Computed values

formula & system & method & remark & result \\
\hline
reaction Co(cyclo[C(CHCH3)CHCHCHCH])(EtCp)* → Co(EtCp)* + cyclo[C(CHCH3)CHCHCHCH]* on Co/Si-terminated CoSi2(110) & - & harmonic transition-state theory on r2SCAN+rVV10//rev-vdW-DF2 & the same calculation in rev-vdW-DF2 missed its lab check on barriers & log₁₀ of the forward rate constant kf (s⁻¹) at 200 °C 8.7; log₁₀ of the forward rate constant kf (s⁻¹) at 300 °C 9.6; log₁₀ of the forward rate constant kf (s⁻¹) at 400 °C 10.3; log10 of the reverse reaction rate per site in s⁻¹ at unit coverages and 300 °C -8.9 \\
the reaction chd* → cyclo[CH2CHCHCHCHCH]* + H* on Rh(111) precovered with 3.0 PF3 per nm² & 1.01 nm² cell, chd: 1,3-cyclohexadiene & harmonic transition-state theory on rev-vdW-DF2 & this method missed its lab check on clean surfaces' barriers; the saddle is mainly another motion than the bond's breaking; may be too fast, as any rise to the separated fragments isn't counted & log₁₀ of the forward rate constant kf (s⁻¹) at 200 °C 9.7; log₁₀ of the forward rate constant kf (s⁻¹) at 300 °C 10.3; log₁₀ of the forward rate constant kf (s⁻¹) at 400 °C 10.8 \\
splitting of surface-bound MoO2Cl2 into adsorbed MoOCl2 and one oxygen adatom on the silicon-terminated (112) face of tetragonal MoSi2 precovered with 4.8 chlorine atoms per square nanometer & slab cell with a surface area of 1.24 nm² & harmonic transition-state theory on RPBE//rev-vdW-DF2 & the surface itself rearranges; the layer rearranges into a higher form than its reference, and a lower one may exist; the saddle has no imaginary mode on a rigid slab; may be too fast, as any rise to the separated fragments isn't counted; the reactant is unbound in this method, so this means little & log₁₀ of the forward rate constant kf (s⁻¹) at 200 °C 9.0; log₁₀ of the forward rate constant kf (s⁻¹) at 300 °C 9.7; log₁₀ of the forward rate constant kf (s⁻¹) at 400 °C 10.1 \\
formation of Ni(CH2CHCH2)(CH2CHCH)* and H* from Ni(CH2CHCH2)2* on the Al/Ni-terminated NiAl(110) slab with Al preadsorbed at an areal density of 12.8 nm⁻² & slab cell with a surface area of 0.94 nm² & harmonic transition-state theory on r2SCAN+rVV10//rev-vdW-DF2 & the same calculation in rev-vdW-DF2 missed its lab check on clean surfaces' barriers; the surface itself rearranges; may be too fast, as any rise to the separated fragments isn't counted & log₁₀ of the forward rate constant kf (s⁻¹) at 200 °C 4.6; log₁₀ of the forward rate constant kf (s⁻¹) at 300 °C 6.0; log₁₀ of the forward rate constant kf (s⁻¹) at 400 °C 7.1; log₁₀ of the surface reaction probability per collision from the gas phase at 300 °C 0.0 \\
NH3* → NH2* + H* on Cp-precovered Ru(10-15) (1.8 Cp/nm²) & slab cell with a surface area of 1.69 nm² & harmonic transition-state theory on optB88-vdW//rev-vdW-DF2 & the same calculation in rev-vdW-DF2 missed its lab check on clean surfaces' barriers & log₁₀ of the forward rate constant kf (s⁻¹) at 200 °C 4.8; log₁₀ of the forward rate constant kf (s⁻¹) at 300 °C 6.2; log₁₀ of the forward rate constant kf (s⁻¹) at 400 °C 7.2; log10 of the reverse reaction rate per site in s⁻¹ at unit coverages and 300 °C 0.0 \\
step SiH4* + Cl* → SiH3* + HCl* on Mo(321) with a preadsorbed Cl coverage of 7.2 nm⁻² & slab cell with a surface area of 1.11 nm² & harmonic transition-state theory on rev-vdW-DF2 & this method missed its lab check on clean surfaces' barriers; an adsorbed state may be short-lived; it may split as it lands; the barrier may be far too high, as the path may not begin at the reactant's lowest pose; the layer rearranges into a higher form than its reference, and a lower one may exist; the path's real top is probably higher; a lower path, on which other bonds change too, may exist; only an estimate, as no saddle converged & log₁₀(k1/s⁻¹), forward step, per site with θ = 1 for each adsorbed reactant, T = 200 °C -19.1; log₁₀(k1/s⁻¹), forward step, per site with θ = 1 for each adsorbed reactant, T = 300 °C -13.5; log₁₀(k1/s⁻¹), forward step, per site with θ = 1 for each adsorbed reactant, T = 400 °C -9.5 \\
the reaction Al(acac)(CH3)2* → Al(CH3)2* + acac* on Pt(111) & acac: acetylacetonate & harmonic transition-state theory on RPBE//rev-vdW-DF2 & a bond is so stretched that an adsorbate may be little more than its pieces; a reactant or product has no intact minimum; further bonds break past the saddle; the reactant is unbound in this method, so this means little & log₁₀ of the forward rate constant kf (s⁻¹) at 200 °C 9.7; log₁₀ of the forward rate constant kf (s⁻¹) at 300 °C 10.6; log₁₀ of the forward rate constant kf (s⁻¹) at 400 °C 11.2 \\
Langmuir–Hinshelwood step cyclo[C(CH3)CH(O)CHCHCH](a) + O(a) → cyclo[C(CH3)CH(O)CHCCH](a) + OH(a) over Ir(100) & - & harmonic transition-state theory on rev-vdW-DF2 & this method missed its lab check on barriers; the barrier may be too low, as DFT didn't follow the whole path & log₁₀(k1/s⁻¹), forward step, per site with θ = 1 for each adsorbed reactant, T = 200 °C 0.7; log₁₀(k1/s⁻¹), forward step, per site with θ = 1 for each adsorbed reactant, T = 300 °C 2.8; log₁₀(k1/s⁻¹), forward step, per site with θ = 1 for each adsorbed reactant, T = 400 °C 4.3; log10 of the reverse reaction rate per site in s⁻¹ at unit coverages and 300 °C 4.4 \\
reaction CH3* → CH2* + H* on Si-terminated NbSi2(10-12) precovered with 7.8 CH3 per nm² & slab cell with a surface area of 1.53 nm² & harmonic transition-state theory on r2SCAN+rVV10//rev-vdW-DF2 & the same calculation in rev-vdW-DF2 missed its lab check on clean surfaces' barriers; the surface itself rearranges; the layer rearranges into a higher form than its reference, and a lower one may exist; may include a further rebuilding of the surface & log₁₀ of the forward rate constant kf (s⁻¹) at 200 °C 7.0; log₁₀ of the forward rate constant kf (s⁻¹) at 300 °C 8.0; log₁₀ of the forward rate constant kf (s⁻¹) at 400 °C 8.7 \\
AlI2* → AlI* + I* on Al/Cu-terminated η2-CuAl(001) (axes b < c < a) & - & harmonic transition-state theory on optB88-vdW//rev-vdW-DF2 & the same calculation in rev-vdW-DF2 missed its lab check on barriers & log₁₀ of the forward rate constant kf (s⁻¹) at 200 °C 12.0; log₁₀ of the forward rate constant kf (s⁻¹) at 300 °C 12.1; log₁₀ of the forward rate constant kf (s⁻¹) at 400 °C 12.2; log10 of the reverse reaction rate per site in s⁻¹ at unit coverages and 300 °C 10.3 \\
reaction O2* → 2 O* on Si-terminated Mo3Si(110) precovered with 17.0 O per nm² & slab cell with a surface area of 1.35 nm² & harmonic transition-state theory on r2SCAN+rVV10//rev-vdW-DF2 & the same calculation in rev-vdW-DF2 missed its lab check on clean surfaces' barriers; the surface itself rearranges; the layer rearranges into a lower form than its reference; an adsorbed state may be short-lived; it may split as it lands; the layer has a lower arrangement that the search missed; counts from the reactant's rearranged layer; the search may have missed a lower arrangement of the layer; may include a further rebuilding of the surface & log₁₀ of the forward rate constant kf (s⁻¹) at 200 °C 6.4; log₁₀ of the forward rate constant kf (s⁻¹) at 300 °C 7.6; log₁₀ of the forward rate constant kf (s⁻¹) at 400 °C 8.4 \\
reaction Cu(P(CH3)3)(acac)* → Cu(CH3C(O)CHC(CH2)O)(P(CH3)3)* + H* on Al-terminated θ-CuAl2(001) precovered with 2.7 CH3CH(CH2)CH3 per nm² & 1.83 nm² cell, acac: acetylacetonate & harmonic transition-state theory on RPBE//rev-vdW-DF2 & the surface itself rearranges; a bond is so stretched that an adsorbate may be little more than its pieces; the layer rearranges into a higher form than its reference, and a lower one may exist; an adsorbed state may be short-lived; it may split as it lands; the search may have missed a lower arrangement of the layer; may be too fast, as any rise to the separated fragments isn't counted & log₁₀ of the forward rate constant kf (s⁻¹) at 200 °C -4.5; log₁₀ of the forward rate constant kf (s⁻¹) at 300 °C -1.4; log₁₀ of the forward rate constant kf (s⁻¹) at 400 °C 0.8 \\
decomposition of adsorbed SiHI to adsorbed SiH and adsorbed I on silicon-terminated HfSi(210) (indexed with b < c < a) & - & harmonic transition-state theory on RPBE//rev-vdW-DF2 & - & log₁₀ of the forward rate constant kf (s⁻¹) at 200 °C 11.4; log₁₀ of the forward rate constant kf (s⁻¹) at 300 °C 11.6; log₁₀ of the forward rate constant kf (s⁻¹) at 400 °C 11.7; log10 of the reverse reaction rate per site in s⁻¹ at unit coverages and 300 °C 10.6 \\
elementary step CH2NH* + * → CHNH* + H* on Ni2Al3(10-11) with Al termination & - & harmonic transition-state theory on rev-vdW-DF2 & this method missed its lab check on barriers & log₁₀ of the forward rate constant kf (s⁻¹) at 200 °C 6.4; log₁₀ of the forward rate constant kf (s⁻¹) at 300 °C 7.6; log₁₀ of the forward rate constant kf (s⁻¹) at 400 °C 8.5; log10 of the reverse reaction rate per site in s⁻¹ at unit coverages and 300 °C 5.6; log₁₀ of the surface reaction probability per collision from the gas phase at 300 °C 0.0 \\
Al(N(CH3)2)(EtCp)* → Al(EtCp)* + N(CH3)2* at the Al/Ir-terminated IrAl(110) surface & - & harmonic transition-state theory on rev-vdW-DF2 & this method missed its lab check on barriers; an adsorbate's ring lies on the surface, and has nearly left its metal; the barrier may be far too high, as the path may not begin at the reactant's lowest pose & log₁₀ of the forward rate constant kf (s⁻¹) at 200 °C 1.5; log₁₀ of the forward rate constant kf (s⁻¹) at 300 °C 3.6; log₁₀ of the forward rate constant kf (s⁻¹) at 400 °C 5.0 \\
the reaction SiHF* → SiH* + F* on Si/Ti-terminated Ti5Si3(0001) & - & harmonic transition-state theory on optB88-vdW//rev-vdW-DF2 & the same calculation in rev-vdW-DF2 missed its lab check on barriers; the program warned about an electronic state; the barrier may be too low, as DFT didn't follow the whole path & log₁₀ of the forward rate constant kf (s⁻¹) at 200 °C 11.3; log₁₀ of the forward rate constant kf (s⁻¹) at 300 °C 11.6; log₁₀ of the forward rate constant kf (s⁻¹) at 400 °C 11.8; log10 of the reverse reaction rate per site in s⁻¹ at unit coverages and 300 °C 3.3 \\